Simulation summary

rev-vdW-DF2 run on the reaction Ru(PhEt)(chd)* + O* → Ru(cyclo[CH2CHCHCHCHCH])(PhEt)* + OH* on Ru(0001), PhEt: ethylbenzene, chd: 1,3-cyclohexadiene (remark: this method missed its lab check) finished: activation barrier from the separately adsorbed reactants = 2.03 eV
r2SCAN+rVV10//rev-vdW-DF2 run on elementary step NH3* + F* ⟶ NH2* + HF* on F-precovered Mo(321) at 7.2 F per nm², lateral cell area: 1.11 nm² (remark: the same calculation in rev-vdW-DF2 missed its lab check on clean surfaces' barriers) finished: activation barrier from the separately adsorbed reactants = 1.47 eV, energy of the transition state less that on the clean surface, both relative to the gas = 0.77 eV
rev-vdW-DF2 run on surface reaction ScI3* + AlI2* ⟶ AlI3* + ScI2* on the Al/Sc-terminated Al3Sc(111) slab (remark: this method missed its lab check; the barrier may be too low, as DFT didn't follow the whole path; a lower minimum lies just before the saddle; the top lies below the separated reactants or products) finished: activation barrier from the separately adsorbed reactants = 0.43 eV
RPBE//rev-vdW-DF2 run on the reaction Ti(CH3)Cl3* + Al* → Ti(CH3)Cl2* + AlCl* on Al-terminated γ-TiAl(110) finished: activation barrier from the separately adsorbed reactants = 0.29 eV
optB88-vdW//rev-vdW-DF2 run on ε-TaN(10-11) surface reaction Ta(NH2)F3(ad) + H(ad) → Ta(NH2)F2(ad) + HF(ad) (N termination) (remark: the same calculation in rev-vdW-DF2 missed its lab check; freeing the products takes more than this barrier; a reactant or product has no intact minimum) finished: activation barrier from the separately adsorbed reactants = 2.75 eV
RPBE//rev-vdW-DF2 run on reaction Co(acac)* + H* → Co* + Hacac* on Al/Co-terminated CoAl(110), Hacac: acetylacetone (enol), acac: acetylacetonate (remark: the program warned about an electronic state; may include the slab's own magnetism; only an estimate, as no saddle converged) finished: activation barrier from the separately adsorbed reactants = 1.61 eV
RPBE//rev-vdW-DF2 run on reaction Rh(C2H4)2(Cp)* + H* → Rh(C2H4)2* + CpH* on Rh(211) (remark: only an estimate, as no saddle converged) finished: activation barrier from the separately adsorbed reactants = 0.80 eV
optB88-vdW//rev-vdW-DF2 run on surface reaction Al(CH3)2* + RhCl(CO)2* ⟶ Al(CH3)2Cl* + Rh(CO)2* on the Al/Rh-terminated RhAl(110) slab (remark: the same calculation in rev-vdW-DF2 missed its lab check) finished: activation barrier from the separately adsorbed reactants = 0.10 eV